At the LDA level, MgKCsSe$_2$ (P-4m2, tetragonal) shows a ΔE$_f$ of -0.89 eV/atom.

According to PBEsol, a sheet of Ge2PBr (-1% biaxial strain in its plane) has a strain energy of 1.184 meV per atom and a mean in-plane stress (σ$_{xx}$ + σ$_{yy}$)/2 (negative in compression) of -0.924 N/m.

According to GLLB-SC, a sheet of GeSnS2Se2 (+2.4% uniaxial strain along a shortest lattice vector) has an electron effective mass m* of 0.38 m_e.

At the EAM (force field) level, Co$_8$TaTi$_3$ (R3m, rhombohedral) shows a G$_{VRH}$ of 68.90 GPa, a polycrystalline Young's modulus (Hill) of 182.0 GPa, a C11 of 268.7 GPa, a C12 of 124.4 GPa, a C13 of 115.4 GPa and a C33 of 277.7 GPa.